Computed values

compound & symmetry & method & result \\
\hline
Pb4SnSe2Te3 & R3m & PBEsol & shear modulus (Hill average) 28.96 GPa; Young's modulus (Hill average) 72.48 GPa; elastic constant C11 85.83 GPa; elastic constant C12 22.77 GPa; elastic constant C13 37.56 GPa \\
Hf2Zr3Zn & P4/mmm & PET-OMat-S (machine-learned potential) & shear modulus (Hill average) 39.23 GPa; Young's modulus (Hill average) 102.8 GPa; elastic constant C11 144.0 GPa; elastic constant C12 54.35 GPa; elastic constant C13 74.43 GPa; elastic constant C33 117.7 GPa \\
Sc2Cd intermetallic & P6_3/mmc & SevenNet-l3i5 (machine-learned potential) & shear modulus (Hill average) 15.76 GPa; Young's modulus (Hill average) 43.16 GPa; elastic constant C11 85.94 GPa; elastic constant C12 57.35 GPa; elastic constant C13 33.64 GPa; elastic constant C33 79.72 GPa \\
K3InCl6 & R-3 & BLYP & shear modulus (Hill average) 6.31 GPa; Young's modulus (Hill average) 16.38 GPa; elastic constant C11 23.76 GPa; elastic constant C12 10.76 GPa; elastic constant C13 8.19 GPa; elastic constant C33 20.44 GPa \\
Be4SO3 & P-43m & SevenNet-l3i5+D3(BJ) (machine-learned potential) & shear modulus (Hill average) 108.7 GPa; Young's modulus (Hill average) 263.4 GPa; highest zone-centre vibration of the computed cell 980.0 cm⁻¹; energy of mixing from BeS and BeO in the F-43m structure 238.6 meV/atom; Poisson's ratio (Hill average) 0.212; longitudinal speed of sound in a polycrystal 9.932 km/s \\
TiIrCoAl intermetallic & F-43m & PET-OMat-S (machine-learned potential) & shear modulus (Hill average) 71.83 GPa; Young's modulus (Hill average) 191.7 GPa; elastic constant C11 243.2 GPa; elastic constant C12 167.5 GPa; elastic constant C44 110.2 GPa; Poisson's ratio (Hill average) 0.334 \\
tungsten phosphide (WP4) & C2/m & PET-OMat-S (machine-learned potential) & shear modulus (Hill average) 90.92 GPa; Young's modulus (Hill average) 222.7 GPa; Poisson's ratio (Hill average) 0.225; longitudinal speed of sound in a polycrystal 6.427 km/s; transverse speed of sound in a polycrystal 3.829 km/s; elastic Debye temperature 495.9 K \\
ZrTi2CuCd2 & I4/mmm & MACE-MPA-0 (machine-learned potential) & shear modulus (Hill average) 33.00 GPa; Young's modulus (Hill average) 88.51 GPa; elastic constant C11 121.4 GPa; elastic constant C12 67.34 GPa; elastic constant C13 86.43 GPa; elastic constant C33 115.6 GPa \\